Calculated properties

ZrTiSSe3 (space group Pm), +1% uniaxial strain along [001]
functional: r2SCAN+rVV10
volume: 23 Å³/atom

NiAs-type VS
functional: HSE06 hybrid DFT
energy of formation: -1.0 eV/atom
measured: formation enthalpy = -188 kJ/mol (B8, 298 K)

Ge4SiC (space group P3m1), at 5 GPa
functional: WC
calculated band gap: 0.0 eV

ordered Sn1.5Si1.5N4 (space group Pm)
functional: r2SCAN meta-GGA
remark: doubtful
hole mass (harmonic mean over directions): 2.190 m_e

ZnNi2Br6 (zinc nickel bromide) (space group P-31m)
functional: r2SCAN+rVV10
shear modulus (Hill average): 14.73 GPa
Young's modulus (Hill average): 37.45 GPa
elastic constant C11: 86.88 GPa
elastic constant C12: 26.63 GPa
elastic constant C13: 9.02 GPa
elastic constant C33: 27.34 GPa

Mn3Sn (space group Fm-3m)
functional: HSE12
remark: not the ground state; doubtful: it includes the strain energy of another functional's geometry
energy relative to the P63/mmc structure: 154.3 meV/atom

1T-TiTe2, +1% uniaxial strain along [11-20]
functional: r2SCAN+D3(BJ)
density of states within about 0.2 eV of the Fermi level: 0.421 states/eV per atom
mean Fermi velocity: 3.978 10⁵ m/s
energy relative to the unstrained cell: 0.552 meV/atom
uniaxial stress, positive in tension: 0.692 GPa

C17H15AsO4 (space group P1)
functional: r2SCAN0
calculated smallest direct gap: 4.917 eV